N vacancy near the interface of SiO2 on Si3N4 (model 2), 4.9 Å deep in the a-Si$_3$N$_4$ layer measured from interface 2, bonded to 3 Si by DFT-r2SCAN (remark: one site in one model; shallow levels aren't counted; its rebonding leaves an atom further out short of a bond) -> stable charge state at the a-Si$_3$N$_4$ VBM 3 e, equilibrium defect charge in the n-type limit, E$_F$ = E$_C$ of amorphous Si$_3$N$_4$ -3 e